| crystal | space group | case | functional | remark | result |
|---|---|---|---|---|---|
| AgAs3Rb2Se6 | #14 | point defect V_Ag | HSE06 | further charges may be stable | (0/-1) thermodynamic transition level above the valence band edge 0.51 eV; (0/-1) thermodynamic transition level below the conduction band edge 1.63 eV |
| mullite-type Al4Bi2O9 | - | point defect Bi_i | HSE06 | further charges may be stable | (+3/+2) thermodynamic transition level above the valence band edge 2.40 eV; (+3/+2) thermodynamic transition level below the conduction band edge 1.69 eV; (+2/+1) thermodynamic transition level above the valence band edge 2.69 eV; (+2/+1) thermodynamic transition level below the conduction band edge 1.41 eV |
| chalcopyrite copper indium telluride | - | point defect In_i | r2SCAN+rVV10 with HSE06 band edges | - | (+2/+1) thermodynamic transition level above the valence band edge 0.52 eV; (+2/+1) thermodynamic transition level below the conduction band edge 0.50 eV; (+1/-1) thermodynamic transition level above the valence band edge 0.87 eV; (+1/-1) thermodynamic transition level below the conduction band edge 0.15 eV |
| CaSc2O4 | Fd-3m | Sc on Ca's site | HSE06 | further charges may be stable | (+1/0) thermodynamic transition level above the valence band edge 5.52 eV; (+1/0) thermodynamic transition level below the conduction band edge 0.05 eV |
| AlVO4 (aluminum vanadate) | #2 | point defect v_Al, site multiplicity 2, Wyckoff letter i, coordinates 0.46, 0.38, 0.71 | r2SCAN with HSE06 band edges | further charges may be stable | (+2/+1) thermodynamic transition level above the valence band edge 0.17 eV; (+2/+1) thermodynamic transition level below the conduction band edge 4.54 eV; (+1/0) thermodynamic transition level above the valence band edge 0.82 eV; (+1/0) thermodynamic transition level below the conduction band edge 3.90 eV; (0/-1) thermodynamic transition level above the valence band edge 1.74 eV; (0/-1) thermodynamic transition level below the conduction band edge 2.98 eV |
| GeP4SiZn2 | #82 | point defect Al_Zn, 2a (0, 0, 0) | r2SCAN with HSE06 band edges | - | (+1/0) thermodynamic transition level above the valence band edge 1.83 eV; (+1/0) thermodynamic transition level below the conduction band edge 0.05 eV |
| hafnon (hafnium silicate) | - | point defect F_i | HSE06 | - | (+2/+1) thermodynamic transition level above the valence band edge 0.71 eV; (+2/+1) thermodynamic transition level below the conduction band edge 6.53 eV; (+1/-1) thermodynamic transition level above the valence band edge 2.18 eV; (+1/-1) thermodynamic transition level below the conduction band edge 5.05 eV |
| Rb2PdF6 | Fm-3m | F vacancy | HSE06 | - | (+1/0) thermodynamic transition level above the valence band edge 1.19 eV; (+1/0) thermodynamic transition level below the conduction band edge 3.42 eV; (0/-1) thermodynamic transition level above the valence band edge 4.47 eV; (0/-1) thermodynamic transition level below the conduction band edge 0.13 eV |
| rhombohedral lithium niobate | #161 | point defect In_Li | DD-RSH-CAM | further charges may be stable | (+2/+1) thermodynamic transition level above the valence band edge 4.89 eV; (+2/+1) thermodynamic transition level below the conduction band edge 1.32 eV |
| m-hafnium oxide | - | Sn_Hf-Ta_Hf pair | HSE06 | some electrons of Sn_Hf–Ta_Hf(-2) may be the host's own; some electrons of Sn_Hf–Ta_Hf(-3) may be the host's own | (-2/-3) thermodynamic transition level above the valence band edge 5.56 eV; (-2/-3) thermodynamic transition level below the conduction band edge 0.13 eV |
| O8RhSr4Ta | #65 | point defect H_i | r2SCAN with HSE06 band edges | further charges may be stable | (+1/-1) thermodynamic transition level above the valence band edge 2.43 eV; (+1/-1) thermodynamic transition level below the conduction band edge 1.06 eV |
| La3NOS2 | #12 | point defect P_S, site multiplicity 4, Wyckoff letter i, coordinates 0.37, 0, 0.52 | HSE06 | - | (+3/+2) thermodynamic transition level above the valence band edge 0.06 eV; (+3/+2) thermodynamic transition level below the conduction band edge 2.87 eV; (+2/+1) thermodynamic transition level above the valence band edge 0.47 eV; (+2/+1) thermodynamic transition level below the conduction band edge 2.46 eV; (+1/-1) thermodynamic transition level above the valence band edge 1.29 eV; (+1/-1) thermodynamic transition level below the conduction band edge 1.64 eV |
| Ga2AlN3 | Imm2 | Ga vacancy | r2SCAN with HSE06 band edges | - | (-2/-3) thermodynamic transition level above the valence band edge 2.90 eV; (-2/-3) thermodynamic transition level below the conduction band edge 0.87 eV |
| Mg2SiSe4 | Pnma | Se on Si's site | HSE06 | - | (-1/-2) thermodynamic transition level above the valence band edge 1.95 eV; (-1/-2) thermodynamic transition level below the conduction band edge 1.12 eV; (-2/-4) thermodynamic transition level above the valence band edge 2.96 eV; (-2/-4) thermodynamic transition level below the conduction band edge 0.11 eV |
| alpha-silicon nitride | - | point defect In_Si, Wyckoff site 6c, atomic coordinates 0.08, 0.51, 0 | HSE06 | further charges may be stable | (+1/-1) thermodynamic transition level above the valence band edge 0.69 eV; (+1/-1) thermodynamic transition level below the conduction band edge 5.45 eV |
| Ga2InN3 | #36 | point defect V_N, 4a (0, 0.19, 0.59) | r2SCAN with HSE06 band edges | - | (+3/+2) thermodynamic transition level above the valence band edge 0.24 eV; (+3/+2) thermodynamic transition level below the conduction band edge 1.92 eV; (+2/+1) thermodynamic transition level above the valence band edge 0.27 eV; (+2/+1) thermodynamic transition level below the conduction band edge 1.89 eV; (+1/0) thermodynamic transition level above the valence band edge 2.15 eV; (+1/0) thermodynamic transition level below the conduction band edge 0.02 eV |
| elpasolite Cs2F6NaSc | #225 | point defect V_Na | DD-RSH-CAM | further charges may be stable | (+1/0) thermodynamic transition level above the valence band edge 3.11 eV; (+1/0) thermodynamic transition level below the conduction band edge 10.16 eV; (0/-1) thermodynamic transition level above the valence band edge 3.48 eV; (0/-1) thermodynamic transition level below the conduction band edge 9.78 eV |
| Bi2O6ZnZr | #146 | point defect Zr_Zn | r2SCAN with HSE06 band edges | further charges may be stable | (+2/0) thermodynamic transition level above the valence band edge 3.14 eV; (+2/0) thermodynamic transition level below the conduction band edge 1.12 eV |
| O16Sr2Zr7 | #148 | point defect Li_Sr | DD-RSH-CAM | - | (+2/+1) thermodynamic transition level above the valence band edge 1.84 eV; (+2/+1) thermodynamic transition level below the conduction band edge 4.98 eV; (+1/-1) thermodynamic transition level above the valence band edge 2.25 eV; (+1/-1) thermodynamic transition level below the conduction band edge 4.57 eV |
| Zn2OS | I-42d | Li on Zn's site | r2SCAN with HSE06 band edges | further charges may be stable | (0/-1) thermodynamic transition level above the valence band edge 0.62 eV; (0/-1) thermodynamic transition level below the conduction band edge 1.94 eV |
| c-boron arsenide | - | As_B-As_B pair | HSE06 | at or just beyond a band edge in HSE06 | (0/-1) thermodynamic transition level above the valence band edge 1.91 eV; (0/-1) thermodynamic transition level below the conduction band edge -0.08 eV |
| InO6Sr2Ta | #12 | point defect Ti_Ta | HSE06 | - | (+1/-1) thermodynamic transition level above the valence band edge 1.15 eV; (+1/-1) thermodynamic transition level below the conduction band edge 4.57 eV; (-1/-2) thermodynamic transition level above the valence band edge 5.00 eV; (-1/-2) thermodynamic transition level below the conduction band edge 0.72 eV |
| beta-sodium gallate | - | point defect Si_Ga | HSE06 | - | (+1/0) thermodynamic transition level above the valence band edge 4.53 eV; (+1/0) thermodynamic transition level below the conduction band edge 0.13 eV |
| Bi3SbTe6 | #166 | point defect As_Te, Wyckoff site 6c, atomic coordinates 0, 0, 0.21 | r2SCAN+rVV10 with HSE06 band edges | - | (0/-1) thermodynamic transition level above the valence band edge 0.00 eV; (0/-1) thermodynamic transition level below the conduction band edge 0.71 eV |